Cl on Sb's site in Al2SbAs [P-4m2] (an ordered alloy) was studied in r²SCAN+rVV10 with HSE06 band edges (remark: a further charge may be stable), where its most positive stable charge state equals 2 e and its lowest value of q among the stable charge states equals 0.00 e.